DFT results

We ran DFT (r2SCAN) on hexagonal NbB₂ (strained +3% in shear between [112̄0] and [0001]) and found that its optical reflectance for 589 nm light is 69.92 %, its refractive index n (λ = 589 nm) is 2.141, its k (589 nm) is 4.313, its refractive index n (λ = 193 nm) is 2.415 and its k (193 nm) is 1.985.
When Co5PtAl6 (Cmmm) is calculated with DFT-PBEsol, the optical reflectance for 589 nm light is 45.42 %, the refractive index n (λ = 589 nm) is 2.637, the k (589 nm) is 2.469, the refractive index n (λ = 193 nm) is 2.262 and the k (193 nm) is 2.321.
We ran DFT (r2SCAN) on CoNiC₂ (Pm) and found that its optical reflectance for 589 nm light is 57.12 %, its refractive index n (λ = 589 nm) is 2.714, its k (589 nm) is 3.394, its refractive index n (λ = 193 nm) is 2.219 and its k (193 nm) is 1.593.
When TiMn₄Al (F4̄3m) is calculated with DFT (LDA), the optical reflectance for 589 nm light is 70.21 %, the refractive index n (λ = 589 nm) is 3.243, the k (589 nm) is 5.054, the refractive index n (λ = 193 nm) is 1.092 and the k (193 nm) is 2.175.
We ran DFT (r2SCAN) on Hf3IrHg2Al3 (P-62m) (at 12 GPa) and found that its optical reflectance for 589 nm light is 48.70 %, its refractive index n (λ = 589 nm) is 3.830, its k (589 nm) is 2.556, its refractive index n (λ = 193 nm) is 1.833 and its k (193 nm) is 2.218.
We ran optPBE-vdW on TaFeGa5 (P4/mmm) (-2.25% biaxial strain in the (001) plane) and found that its optical reflectance for 589 nm light is 50.63 %, its refractive index n (λ = 589 nm) is 3.207, its k (589 nm) is 2.878, its refractive index n (λ = 193 nm) is 1.317 and its k (193 nm) is 3.066.
When La₂PdAs₂ (P6₃/mmc) (external pressure of 0.5 GPa) is calculated with DFT-PBEsol, the optical reflectance for 589 nm light is 38.55 %, the refractive index n (λ = 589 nm) is 3.470, the k (589 nm) is 1.614, the refractive index n (λ = 193 nm) is 1.702 and the k (193 nm) is 2.300.
When Ti₆GaSi (P6̄m2) is calculated with WC, the optical reflectance for 589 nm light is 59.30 %, the refractive index n (λ = 589 nm) is 3.272, the k (589 nm) is 3.729, the refractive index n (λ = 193 nm) is 1.484 and the k (193 nm) is 2.591.